{"formula": "PCoO3", "sg": "P4mm", "case": "at 5 GPa", "xc": "PBEsol", "density of states within about 0.2 eV of the Fermi level [states/eV per atom]": 0.498}
{"formula": "Ba2CaReS6", "sg": "I4/m", "case": "uniaxial strain ∥ [001]: -2%", "xc": "rev-vdW-DF2", "density of states within about 0.2 eV of the Fermi level [states/eV per atom]": 0.487}
{"formula": "MoReS3Se", "sg": "P3m1", "case": "+1.5% uniaxial strain along [1-100]", "xc": "rev-vdW-DF2", "density of states within about 0.2 eV of the Fermi level [states/eV per atom]": 0.443}
{"formula": "Mg2In3As3", "sg": "P4mm", "xc": "PBEsol", "remark": "doubtful", "density of states within about 0.2 eV of the Fermi level [states/eV per atom]": 0.368}
{"formula": "Ti2CrN3", "sg": "Immm", "case": "(001) plane strained biaxially by +1.6%", "xc": "optB86b-vdW", "density of states within about 0.2 eV of the Fermi level [states/eV per atom]": 0.399, "spin polarisation near the Fermi level [%]": -18.81, "largest spin moment on one atom [μB]": 2.093}
{"formula": "CoPt3AgCd3", "sg": "P4mm", "case": "on the lattice of CoNi3AgCd3", "xc": "PBE", "density of states within about 0.2 eV of the Fermi level [states/eV per atom]": 0.752, "spin polarisation near the Fermi level [%]": -53.04, "largest spin moment on one atom [μB]": 1.481}
{"formula": "AgInO2", "sg": "P3m1", "case": "at 4 gigapascals", "xc": "PBEsol", "density of states within about 0.2 eV of the Fermi level [states/eV per atom]": 0.378, "mean Fermi velocity [10⁵ m/s]": 1.232}
{"formula": "PtPd2NiGe4", "sg": "Pm", "case": "-4.5% biaxial strain in (001), no Poisson relaxation", "xc": "AM05", "density of states within about 0.2 eV of the Fermi level [states/eV per atom]": 0.291, "energy relative to the unstrained cell [meV/atom]": 75.05, "mean in-plane stress, positive in tension [GPa]": -19.57}
{"formula": "Mn2NiZn", "sg": "P4/mmm", "case": "-1% uniaxial strain along [100]", "xc": "PBEsol", "density of states within about 0.2 eV of the Fermi level [states/eV per atom]": 0.722, "mean Fermi velocity [10⁵ m/s]": 3.247, "spin polarisation near the Fermi level [%]": -45.16, "largest spin moment on one atom [μB]": 3.328, "energy relative to the unstrained cell [meV/atom]": 0.309, "uniaxial stress, positive in tension [GPa]": -0.608}
{"formula": "WNbS3Se", "case": "freestanding sheet, uniaxially strained in-plane by +1.5%, normal to a shortest lattice vector", "xc": "GFN1-xTB (tight binding)", "density of states within about 0.2 eV of the Fermi level [states/eV per atom]": 0.766, "energy relative to the unstrained cell [meV/atom]": 1.548, "uniaxial stress, positive in tension [N/m]": 1.040}
{"formula": "A15 V3Si", "sg": "Pm-3n", "xc": "revTPSS", "density of states within about 0.2 eV of the Fermi level [states/eV per atom]": 1.516}
{"formula": "CdI2-type PtSe2", "xc": "PBE", "density of states within about 0.2 eV of the Fermi level [states/eV per atom]": 0.250}
{"formula": "FeCo2Ni", "sg": "P4mm", "xc": "r2SCAN", "density of states within about 0.2 eV of the Fermi level [states/eV per atom]": 0.706, "mean Fermi velocity [10⁵ m/s]": 3.805, "spin polarisation near the Fermi level [%]": -61.36, "largest spin moment on one atom [μB]": 2.897}
{"formula": "AlTaNbMo3", "sg": "Cmm2", "xc": "LDA", "density of states within about 0.2 eV of the Fermi level [states/eV per atom]": 0.496}
{"formula": "WMo3N4", "sg": "P-6m2", "xc": "PBE", "density of states within about 0.2 eV of the Fermi level [states/eV per atom]": 0.369, "shear modulus (Hill average) [GPa]": 218.7, "Young's modulus (Hill average) [GPa]": 543.3, "elastic constant C11 [GPa]": 618.1, "elastic constant C12 [GPa]": 204.8, "elastic constant C13 [GPa]": 198.1}
{"formula": "Zn2N", "sg": "R-3m", "xc": "LDA (VWN)", "density of states within about 0.2 eV of the Fermi level [states/eV per atom]": 0.279, "mean Fermi velocity [10⁵ m/s]": 6.854}
{"formula": "Ta2ZnGe", "sg": "Pmmm", "xc": "LDA", "density of states within about 0.2 eV of the Fermi level [states/eV per atom]": 0.484, "mean Fermi velocity [10⁵ m/s]": 5.040}
{"formula": "Tl2OsBr6", "sg": "Fm-3m", "xc": "r2SCAN", "density of states within about 0.2 eV of the Fermi level [states/eV per atom]": 0.539, "spin polarisation near the Fermi level [%]": -100, "largest spin moment on one atom [μB]": 1.216}
{"formula": "Nb3Sn", "sg": "Pm-3m", "xc": "PBE", "density of states within about 0.2 eV of the Fermi level [states/eV per atom]": 1.040}
{"formula": "MnP-type PtSi", "xc": "PBE", "density of states within about 0.2 eV of the Fermi level [states/eV per atom]": 0.238, "shear modulus (Hill average) [GPa]": 67.35, "Young's modulus (Hill average) [GPa]": 178.8}
{"formula": "Ag3Au3Bi2", "sg": "Pm", "case": "at 1.5 gigapascals", "xc": "LDA", "density of states within about 0.2 eV of the Fermi level [states/eV per atom]": 0.351}
{"formula": "TaSiAs", "sg": "P4/nmm", "case": "(001) plane strained biaxially by +1%", "xc": "r2SCAN", "density of states within about 0.2 eV of the Fermi level [states/eV per atom]": 0.264, "energy relative to the unstrained cell [meV/atom]": 3.491, "mean in-plane stress, positive in tension [GPa]": 3.353}
{"formula": "C54 TiSi2", "sg": "Fddd", "case": "uniaxial strain ∥ [001]: -1%", "xc": "PBE", "density of states within about 0.2 eV of the Fermi level [states/eV per atom]": 0.364, "energy relative to the unstrained cell [meV/atom]": 1.779, "uniaxial stress, positive in tension [GPa]": -4.033}
{"formula": "Ge3Sn2C3", "sg": "P3m1", "case": "at 2 GPa", "xc": "PBEsol", "density of states within about 0.2 eV of the Fermi level [states/eV per atom]": 0.310}